Formula & Symmetry & Case & Method & Result \\
\hline
Cs2SbF5 & Cmcm & - & r2SCAN & mean electronic relative permittivity 2.424; long-wavelength refractive index (mean over directions) 1.557 \\
Zn4MgSSe4 & I-4m2 & +2% uniaxial strain along [001], other dimensions held & HSE06 & lowest optical phonon at the zone centre (negative if imaginary) 50.11 cm⁻¹ \\